Computed values

At the GGA-PBEsol level, In substituting for Fe in Fe (I4/mmm) (1 in 36) (remark: doubtful: the cells may be in different spin or electronic states, so their differences needn't come from the stated change) shows a mean density of states in a window of roughly ±0.4 eV centred on E_F of 1.380 states/eV per atom, a total magnetization of the cell of 13.93 μB and a largest on-site spin moment of 1.588 μB.

At the EV93 level, the (110) surface of SrSb2 (P21/m) (12.7 Å film) shows a mean density of states in a window of roughly ±0.2 eV centred on E_F of 0.470 states/eV per atom.

According to HISS, a (100)-oriented surface of Al2BaTe4 (P4/nbm, #125) (8.4 Å slab) has an electron affinity χ of 3.17 eV.

According to MACE-MPA-0 (machine-learned potential), SnSi2N4 (P21/m) has a VRH shear modulus G of 61.01 GPa, a Hill-averaged Young's modulus of 163.3 GPa, a frequency of the highest optical mode at Γ in the computed cell of 873.2 cm⁻¹, a Voigt-Reuss-Hill Poisson ratio ν_VRH of 0.339, an empirical Vickers hardness estimate of 9.212 GPa and a polycrystalline P-wave velocity of 7.586 km/s.

According to LDA, a Ca-on-Pd substitution (Ca_Pd) in palladium diselenide (Pa-3, #205) (sublattice concentration 1/16) has a mean density of states in a window of roughly ±0.4 eV centred on E_F of 0.549 states/eV per atom.

According to HSE, SnAu4Y (P4/mmm, #123) (remark: doubtful: it includes the strain energy of another functional's geometry) has a heat of formation of -0.46 eV/atom.

According to EAM (force field), a (11-20)-oriented surface of Mo5Ta (P-3m1, #164) (8.9 Å slab) has a surface energy γ of 2.19 J/m2.

According to HSEsol, Ru substituting for Rh in La2RhAs2 (P63/mmc) (1 in 6) has a mean density of states in a window of roughly ±0.4 eV centred on E_F of 0.307 states/eV per atom.

At the HSEsol level, a sheet of MoWO6 (Pm, #6) (1L nanosheet) shows a calculated band gap E_g of 2.40 eV.

At the mTASK level, a (110)-oriented surface of Al3CuNi2 (P4/mmm, #123) (8.2 Å slab) (remark: doubtful) shows a mean density of states in a window of roughly ±0.2 eV centred on E_F of 0.338 states/eV per atom.

According to HSE, a (110)-oriented surface of Au2InSb (P4/mmm, #123) (5.6 Å slab) has a WF of 4.35 eV.

In experiments on undoped MgTiO3 (geikielite, R-3), the band gap is 3.7 eV. According to PBEsol0, a Ca-on-Mg substitution (Ca_Mg) in ilmenite magnesium titanate (sublattice concentration 1/14) has a calculated largest energy gap near the Fermi level of 6.137 eV and a calculated occupied-unoccupied gap of 6.137 eV.

According to GGA-PBEsol, a B-on-C substitution (B_C) (site 1 of 2) in GeSiC (Cm, #8) (sublattice concentration 1/12) has a substitution energy E_sub of -1.29 eV.

At the rVV10 level, a sheet of ZrSn2S6 (P-31m) (3 layers) (remark: doubtful: the cells may differ in a second way, such as a distortion that only some of them made, so their differences needn't come from the stated change) shows an electron affinity χ of 6.07 eV.

At the HISS level, ZnPt5As (P4/mmm, #123) shows a mean density of states in a window of roughly ±0.4 eV centred on E_F of 0.318 states/eV per atom.

According to r²SCAN, Au5Ba2Rb13Br10 (I4, #79) (dopants on mutually distant sites) (remark: doubtful: the reference from which the result counts may be unsound) has a pair interaction energy (negative = attractive) of 0.596 eV.